First-principles data

1. K2Si4O9 (P63/m), at 600 K: r2SCAN frequency at 50% cumulative lattice thermal conductivity for 100 nm grains 112 cm-1, frequency at 90% cumulative lattice thermal conductivity for 100 nm grains 499 cm-1